Computed values

r²SCAN run on β-O2Sb finished: wavenumber of the most intense infrared band = 425 cm-1, intensity of the strongest IR band = 495 km/mol, sum of IR intensities = 2839 km/mol, highest polar longitudinal optical phonon frequency = 797 cm-1
r²SCAN run on Mg2VN3 [Cmc21] finished: wavenumber of the most intense infrared band = 690 cm-1, intensity of the strongest IR band = 1874 km/mol, sum of IR intensities = 7846 km/mol, highest polar longitudinal optical phonon frequency = 928 cm-1
r²SCAN+U and HSE06 run on Ni2O8Pt3 [C2/m] finished: wavenumber of the most intense infrared band = 567 cm-1, intensity of the strongest IR band = 1039 km/mol, sum of IR intensities = 5818 km/mol, highest polar longitudinal optical phonon frequency = 698 cm-1
r²SCAN+rVV10 and r²SCAN run on HgMgP4Sn2 [I-4] finished: wavenumber of the most intense infrared band = 288 cm-1, intensity of the strongest IR band = 792 km/mol, sum of IR intensities = 3039 km/mol, highest polar longitudinal optical phonon frequency = 380 cm-1
r²SCAN+rVV10 and r²SCAN run on CH10AlFN2O6P2 [Cmcm] finished: wavenumber of the most intense infrared band = 3118 cm-1, intensity of the strongest IR band = 3181 km/mol, sum of IR intensities = 19887 km/mol, highest polar longitudinal optical phonon frequency = 3276 cm-1
r²SCAN+U and HSE06 run on MnO8Sr6 [Fm-3m] finished: wavenumber of the most intense infrared band = 321 cm-1, intensity of the strongest IR band = 3103 km/mol, sum of IR intensities = 9514 km/mol, highest polar longitudinal optical phonon frequency = 525 cm-1
r²SCAN run on LiNbO3-type MgO3Ti finished: wavenumber of the most intense infrared band = 408 cm-1, intensity of the strongest IR band = 1663 km/mol, sum of IR intensities = 6573 km/mol, highest polar longitudinal optical phonon frequency = 834 cm-1
r²SCAN+U and HSE06 run on AgCoCrF6 [P-31c] finished: wavenumber of the most intense infrared band = 504 cm-1, intensity of the strongest IR band = 810 km/mol, sum of IR intensities = 2139 km/mol, highest polar longitudinal optical phonon frequency = 593 cm-1